First-principles data

Q: What does HSE06 + spin-orbit coupling give for the interface of Ge0.84375Si0.15625 with Ge0.5Si0.5 on a (001) Ge0.5Si0.5 substrate?
A: The conduction band offset (Ge0.5Si0.5 relative to Ge0.84375Si0.15625) is -0.188 eV, the valence band offset (Ge0.84375Si0.15625 relative to Ge0.5Si0.5) is 0.361 eV, the calculated band gap of Ge0.84375Si0.15625 is 0.794 eV and the calculated band gap of Ge0.5Si0.5 is 0.968 eV.

Q: What does HSE06 + spin-orbit coupling give for the interface of Ga0.125Al0.875Sb with Ga0.4375Al0.5625Sb on a (001) Ga0.4375Al0.5625Sb substrate?
A: The conduction band offset (Ga0.4375Al0.5625Sb relative to Ga0.125Al0.875Sb) is -0.064 eV, the valence band offset (Ga0.125Al0.875Sb relative to Ga0.4375Al0.5625Sb) is -0.138 eV, the calculated band gap of Ga0.125Al0.875Sb is 1.442 eV and the calculated band gap of Ga0.4375Al0.5625Sb is 1.239 eV.